Calculated properties

Ta3N5 [Cmcm], Au on Ta's site, on the 8f site with 6 N neighbours at a mean 2.09 Å; r²SCAN; distance from the Au atom to its nearest neighbour, N (charge -2) 2.00 Å; displacement of the Au atom from the lattice site (charge -2) 0.62 Å; distance from the Au atom to its nearest neighbour, N (charge -4) 1.99 Å; displacement of the Au atom from the lattice site (charge -4) 1.21 Å